MnCoNi10 [#12] | MACE-MPA-0 (machine-learned potential) | energy of formation -0.04 eV/atom